Calculated properties

ωB97X-D3(BJ) gives gaseous BH2(OMe) (name: methoxyborane) a center–ligand internuclear distance R(B–H) of 1.204 Å, a distance between the boron and oxygen atoms of 1.345 Å, a H–B–H valence angle of 123 degrees, a minimum H-B-O angle of 117 degrees and a maximum H-B-O angle of 120 degrees.
ωB97X-D3(BJ) predicts that gas-phase ligand exchange between BCl3 and SiH4 to form BHCl2 and SiH3Cl has a length of the new boron–hydrogen bond in the first reaction product of 1.19 Å, a first-product Mayer bond order for the newly created B–H bond of 0.98, a q_Hirshfeld(B) in product 1 of 0.16 e, a length of the newly formed Si–Cl bond in the second product of 2.05 Å, a Si–Cl Mayer bond order in the second product (new bond) of 1.13 and a q(Si) (Hirshfeld, second product) of 0.34 e.
ωB97X-D3(BJ) gives gaseous BH2(CO) (name: carbonyldihydridoboron) a center–ligand internuclear distance R(B–H) of 1.190 Å, a distance between the boron and carbon atoms of 1.476 Å, an angle subtended at B by C and H of 117 degrees and a H–B–H valence angle of 126 degrees.
ωB97X-D3(BJ) gives the transition state of the gas-phase addition Ta((CH3)3CN)(N(CH3)2)3 + BH3 → TaH(BH2NC(CH3)3)(N(CH3)2)3 (singlet path, step 2 of 2) a B-H bond length (bond that breaks during the reaction) of 1.95 Å, a Mayer bond order of the reaction's scissile B–H bond of 0.18, a d(Ta–H) for the bond formed by the reaction of 1.81 Å, a Mayer bond order of the Ta–H bond formed in the reaction of 0.79, a d(B–N) for the bond formed by the reaction of 1.41 Å and a Mayer bond order of the B–N bond formed in the reaction of 1.21.
ωB97X-D3(BJ) predicts that gaseous BH2(OEt)⁺ (doublet, cation of: ethoxyborane) has a center–ligand internuclear distance R(B–H) of 1.223 Å, a distance between the boron and oxygen atoms of 1.286 Å, a H–B–H valence angle of 116 degrees and an angle subtended at B by H and O of 122 degrees.
PBE0-D3(BJ) predicts that gaseous BH2(iBu) has a distance from the central B to the ligand H atom of 1.198 Å, a distance from the central B to the ligand C atom of 1.548 Å, an intrinsic atomic orbital (IAO) charge of the central B atom of 0.06 e and a Bader charge of the central B atom of 1.93 e.
ωB97X-D3(BJ) gives the transition state of the gas-phase addition MoO2Br2 + BH3 → MoH(O)(BH2O)Br2 (singlet path, step 2 of 2) a B-H bond length (bond that breaks during the reaction) of 2.24 Å, a Mayer bond order of the reaction's scissile B–H bond of 0.05, a d(Mo–H) for the bond formed by the reaction of 1.68 Å, a Mayer bond order of the Mo–H bond formed in the reaction of 0.87, a d(B–O) for the bond formed by the reaction of 1.38 Å and a Mayer bond order of the B–O bond formed in the reaction of 1.06.
ωB97X-D3(BJ) gives the gas-phase addition WOF4 + BH3 → WH(BH2O)F4 a separation in the product of the boron and hydrogen atoms whose bond was cleaved of 3.50 Å, a Mayer bond order of the broken B-H bond in the product of 0.00, a new W–H bond length in the product of 1.71 Å, a product Mayer bond order for the newly created W–H bond of 0.95, a new B–O bond length in the product of 1.36 Å and a product Mayer bond order for the newly created B–O bond of 0.99.
ωB97X-D3(BJ) gives the activated complex in the gas-phase addition reaction between VOCl3 and BH3 that gives VH(BH2O)Cl3 (step 2 of 2 on the singlet surface) a B-H bond length (bond that breaks during the reaction) of 2.22 Å, a Mayer bond order of the reaction's scissile B–H bond of 0.06, a d(V–H) for the bond formed by the reaction of 1.56 Å, a Mayer bond order of the V–H bond formed in the reaction of 0.85, a d(B–O) for the bond formed by the reaction of 1.38 Å and a Mayer bond order of the B–O bond formed in the reaction of 1.06.
ωB97X-D3(BJ) gives gaseous BHI (name: hydridoiodoboron) a distance between the boron and hydrogen atoms of 1.192 Å, a distance between the boron and iodine atoms of 2.072 Å and an angle subtended at B by H and I of 125 degrees.
ωB97X-D3(BJ) gives gaseous BH2Me (name: methylborane) a center–ligand internuclear distance R(B–H) of 1.199 Å, a distance between the boron and carbon atoms of 1.558 Å, an angle subtended at B by C and H of 121 degrees and a H–B–H valence angle of 118 degrees.
ωB97X-D3(BJ) predicts that gaseous BH(NEtMe) (name: (ethylmethylamido)hydridoboron) has a center–ligand internuclear distance R(B–H) of 1.202 Å, a distance between the boron and nitrogen atoms of 1.377 Å and an angle subtended at B by H and N of 125 degrees.
ωB97X-D3(BJ) predicts that gas-phase ligand exchange between BCl3 and SiH2Cl2 to form BHCl2 and SiHCl3 has a length of the new boron–hydrogen bond in the first reaction product of 1.19 Å, a first-product Mayer bond order for the newly created B–H bond of 0.98, a q_Hirshfeld(B) in product 1 of 0.16 e, a length of the newly formed Si–Cl bond in the second product of 2.03 Å, a Si–Cl Mayer bond order in the second product (new bond) of 1.22 and a q(Si) (Hirshfeld, second product) of 0.35 e.
ωB97X-D3(BJ) predicts that gaseous BH(NEt2) (name: (diethylamido)hydridoboron) has a center–ligand internuclear distance R(B–H) of 1.202 Å, a distance between the boron and nitrogen atoms of 1.376 Å and an angle subtended at B by H and N of 125 degrees.
ωB97X-D3(BJ) predicts that the reactant complex of the gas-phase ligand exchange MoH2Cp2 + BCl3 → MoHCp2Cl + BHCl2 (S = 0) has a d(B–H) for the bond formed by the reaction of 1.32 Å and a Mayer bond order of the B–H bond formed in the reaction of 0.50.
ωB97X-D3(BJ) predicts that gaseous BH2(AsH3) (name: (arsine)dihydridoboron) (remark: the neutral has a lower form) has a center–ligand internuclear distance R(B–H) of 1.191 Å, a distance between the boron and arsenic atoms of 1.963 Å, an angle subtended at B by As and H of 115 degrees and a H–B–H valence angle of 129 degrees.
PBE0-D3(BJ) predicts that gaseous BH2(NHMe) has a distance from the central B to the ligand H atom of 1.196 Å, a distance from the central B to the ligand N atom of 1.383 Å, an intrinsic atomic orbital (IAO) charge of the central B atom of -0.02 e and a Bader charge of the central B atom of 1.98 e.
ωB97X-D3(BJ) gives gaseous BH2(OMe)⁺ (doublet, cation of: methoxyborane) a center–ligand internuclear distance R(B–H) of 1.232 Å, a distance between the boron and oxygen atoms of 1.271 Å, a H–B–H valence angle of 112 degrees and an angle subtended at B by H and O of 124 degrees.
ωB97X-D3(BJ) predicts that an intermediate species in the formation of WH(BH2O)Cl4 from WOCl4 and BH3 by gas-phase addition (singlet, with both the reactant and the product bonds) has a B-H bond length (bond that breaks during the reaction) of 1.34 Å, a Mayer bond order of the reaction's scissile B–H bond of 0.48, a d(W–H) for the bond formed by the reaction of 1.90 Å, a Mayer bond order of the W–H bond formed in the reaction of 0.45, a d(B–O) for the bond formed by the reaction of 1.52 Å and a Mayer bond order of the B–O bond formed in the reaction of 0.66.
ωB97X-D3(BJ) gives the gas-phase ligand exchange Ni(acac)2 + BH3 → NiH(acac) + BH2OC(CH3)(CHC(CH3)(O)) (acac: acetylacetonate) a B–H interatomic distance for the bond undergoing reaction in the second reactant of 1.20 Å, a Mayer bond order of the reacting B-H bond in the second reactant of 0.98 and a Hirshfeld charge of the boron atom in the second reactant of 0.18 e.
ωB97X-D3(BJ) predicts that gaseous BHCl⁺ (singlet, cation of: chlorohydridoboron) has a distance between the boron and hydrogen atoms of 1.175 Å, a distance between the boron and chlorine atoms of 1.591 Å and an angle subtended at B by Cl and H of 180 degrees.
ωB97X-D3(BJ) gives gaseous BHI2 (name: diiodoborane) a distance between the boron and hydrogen atoms of 1.184 Å, a center–ligand internuclear distance R(B–I) of 2.093 Å, an angle subtended at B by H and I of 119 degrees and an I–B–I valence angle of 121 degrees.